First-principles data

| crystal | symmetry | case | functional | D(E) averaged from about 0.4 eV below to about 0.4 eV above EF [states/eV per atom] | spin polarisation of the electronic states near the Fermi level [%] | highest spin moment of any atom [μB] |
|---|---|---|---|---|---|---|
| Co3NiAl4 | P4/mmm | neutral Al vacancy (V_Al) (next to 8 Co), supercell of 32 atoms | r2SCAN+rVV10 | 0.407 | 18.12 | 0.419 |